Calculated properties

AlNiTi (P63/mmc) was studied in HSE, where its density of states within about 0.2 eV of the Fermi energy equals 0.456 states/eV per atom.